Q: What does DFT-r2SCAN give for gamma-ZrH in P4<sub>2</sub>/mmc (r2SCAN-relaxed structure)?
A: The resistivity–mean free path product for transport along a, constant-λ approximation is 20.6 ×10⁻¹⁶ Ω m², the ρλ along the c axis at constant λ is 8.50 ×10⁻¹⁶ Ω m² and the ρλ product (constant mean free path, from the direction-averaged conductivity) is 14.0 ×10⁻¹⁶ Ω m².

Task: estimate the r2SCAN + T-matrix and Boltzmann transport result for Mo on C's site in C in Fd-3m (charge +1, 1 unpaired electron, no free-carrier scattering, 1e20 defects/cm³) (remark: this method missed its lab check on dopants that give free carriers; leaves out scattering by the defect's spin or reorientation; rough, as its electronic state depends on the k-points).
Answer: mean phonon scattering rate at 4 THz due solely to defect-induced IFC changes 6.5 ns⁻¹, mean phonon scattering rate at 6 THz due solely to defect-induced IFC changes 140 ns⁻¹, mean phonon scattering rate at 8 THz due solely to defect-induced IFC changes 280 ns⁻¹, mean phonon scattering rate at 12 THz due solely to defect-induced IFC changes 210 ns⁻¹, mean phonon scattering rate at 16 THz due solely to defect-induced IFC changes 220 ns⁻¹ and mean phonon scattering rate at 24 THz due solely to defect-induced IFC changes 130 ns⁻¹